DFT results

When interstitial H in ScSe2 (space group C2/m) is calculated with the study of a defect in HSE06 (with r2SCAN's lattice and size correction), the E_f(H_i⁺, EF = E_VBM) from HSE06 referenced to H2(g) is 0.71 eV.
When TaMnSi (space group P-62m) is calculated with DFT-r2SCAN, the modulus of rigidity (G) is 112 GPa and the modulus of elasticity is 275 GPa.
When a neutral boron-site vacancy in LiB6C (space group Amm2) is calculated with DFT-r2SCAN, the total magnetic moment change ΔM upon vacancy formation is 1 Bohr magnetons.
We ran DFT-r2SCAN on TaCo (space group R-3m) and found that its ρ is 14.25 g/cm^3, its energy relative to the most stable decomposition products is 67 meV/atom, its cohesive energy (E_coh) is 6.48 eV per atom and its electronic density of states at the Fermi level N(EF) is 0.81 per eV per atom.
When the Zr6AuBi2(10-10) surface (space group P-62m) is calculated with DFT-r2SCAN, the workfunction is 3.89 eV.
We ran DD-r2SCANH with spin-orbit coupling on MgCd2ZnS4 (space group I-42m) and found that its theoretical energy band gap is 3.54 eV.
We ran DFT-r2SCAN on Ba3Ag4Sn4 (space group Immm) and found that its volume is 28.9 Å3/atom.
We ran DFT-HSE06 on CuHg2InS4 (space group Pmn2_1) and found that its theoretical lowest direct bandgap is 0.73 eV and its theoretical band gap in the presence of spin-orbit coupling is 0.72 eV.
When anti-CdI2-type Ti2O (space group P-3m1) is calculated with DFT-r2SCAN, the ρ is 5.11 g/cm^3, the energy relative to the most stable decomposition products is 7 meV/atom, the cohesive energy (E_coh) is 6.04 eV per atom and the electronic density of states at the Fermi level N(EF) is 0.31 per eV per atom. Experiment gives it a density of 5 g/cm³ (hexagonal, X-ray density).
We ran r2SCAN+U on In11TiW12O48 (space group Cmmm) and found that its K0 is 216 GPa.
We ran r2SCAN with independent particles and HSE06's gap, where absorption reaches 1 per μm on TlAg15Ga16Se24S8 (space group P1) (gap: HSE06, wavelength: 589, thickness: 500) (remark: by direct transitions alone, 0.29 eV above the indirect gap) and found that its photon energy at which the absorption coefficient reaches 1 μm⁻¹ is 1.66 eV.
We ran r2SCAN+rVV10 on the Ge3As2Te6(0001) surface (space group R-3m) and found that its surface formation energy is 0.16 J/m².
We ran DFT-r2SCAN on PrAlTeO6 (space group P-31c) and found that its volume is 12.8 Å3/atom.
We ran r2SCAN+rVV10 on SrBi2O6 (space group P-31m) and found that its K0 is 86 GPa.
We ran DFT-r2SCAN on Ta4NbOs3 (space group Pmmm) and found that its formation energy is -0.36 eV per atom.
We ran DFT-r2SCAN on Ba4Cu2Si21 (space group Ama2) and found that its surface energy for the energetically favored orientation and termination is 0.68 J/m².
When the KGeAs(21-30) surface (space group P6_3mc) is calculated with DFT-r2SCAN, the surface formation energy is 0.48 J/m².
When CdAl4As4S (space group Cm) is calculated with DD-RSH-CAM with spin-orbit coupling, the theoretical energy band gap is 2.52 eV.
When the Ti5VC3(010) surface (space group C2/m) is calculated with DFT-r2SCAN, the surface formation energy is 2.70 J/m².
We ran DFT-r2SCAN on LaAsS (space group Pnma) and found that its formation energy is -1.90 eV per atom.
We ran DFT-r2SCAN on Hf4AlSi (space group I422) and found that its ρ is 11.00 g/cm^3, its energy relative to the most stable decomposition products is 10 meV/atom, its cohesive energy (E_coh) is 6.18 eV per atom and its electronic density of states at the Fermi level N(EF) is 0.62 per eV per atom.
We ran DFT-r2SCAN on In3AlN4 (space group Cm) and found that its ρ is 6.26 g/cm^3, its energy relative to the most stable decomposition products is 69 meV/atom and its cohesive energy (E_coh) is 4.16 eV per atom.
We ran DFT-r2SCAN on Cu2BeGeTe4 (space group I-42m) and found that its total magnetic moment per atom is 0.00 μB/atom.
We ran r2SCAN+rVV10 on the InAsSe3(010) surface (space group Cmc2_1) and found that its E_vac − E_VBM is 5.69 eV.
We ran DFT-r2SCAN on hexagonal Na2CO3 and found that its ρ is 2.44 g/cm^3, its energy relative to the most stable decomposition products is 27 meV/atom and its cohesive energy (E_coh) is 4.90 eV per atom. In experiments on Na2CO3 (C2/m), the cohesive energy is 2809.5 kJ/mol (enthalpy of atomisation at 298 K). In experiments on Na2CO3 (monoclinic, C2/m), the density is 2.533 g/cm³ (293 K).
When Zr3GeO8 (space group I-42m) is calculated with DFT-HSE06, the theoretical lowest direct bandgap is 5.94 eV and the theoretical band gap in the presence of spin-orbit coupling is 5.73 eV.
When Ti2AlN (space group P63/mmc) is calculated with DFT-r2SCAN, the ρ is 4.35 g/cm^3, the energy relative to the most stable decomposition products is -41 meV/atom, the cohesive energy (E_coh) is 5.72 eV per atom and the electronic density of states at the Fermi level N(EF) is 0.46 per eV per atom. When it is measured, the density is 4.3 g/cm³.
We ran DFT-HSE06 on Tl2PbS2 (space group P-3m1) and found that its theoretical lowest direct bandgap is 0.76 eV and its theoretical band gap in the presence of spin-orbit coupling is 0.00 eV.
When the double perovskite Ba2MnWO6(110) surface (on: anion) is calculated with r2SCAN+U, the anion-site hydrogen adsorption energy ΔE_ads is -0.03 eV.
We ran DFT-r2SCAN on CuSe6Cl2 (space group P-1) and found that its formation energy is -0.22 eV per atom.
We ran DFT-r2SCAN on Hf2Se3 (space group Cc) and found that its total magnetic moment per atom is 0.00 μB/atom.
We ran r2SCAN+rVV10, with faces that a learned potential relaxed and DFT didn't on Gd6WO12 (space group R-3) and found that its E_f (5 nm NP, from slabs relaxed by MLIP, not DFT) is -3.443 eV per atom.